Calculations on La4AgCd3 (#229) with r2SCAN meta-GGA yield a largest atomic moment of 0.16 μB, a magnetisation of 0.07 T, a size of the spin polarisation at Fermi level of 27 % and a lead of parallel spins over the best other order of 10 meV per magnetic atom.

Calculations on Zr2V3Os (R-3m) with r2SCAN meta-GGA (remark: the magnetic order is undecided) yield a largest atomic moment of 0.35 μB, a magnetisation of 0.01 T, a size of the spin polarisation at Fermi level of 4 % and a lead of parallel spins over the best other order of -1 meV per magnetic atom.